Simulation summary

half-Heusler RhSbTi
functional: r2SCAN, of the electrons alone, at long wavelengths
birefringence magnitude: 0.000
n: 4.148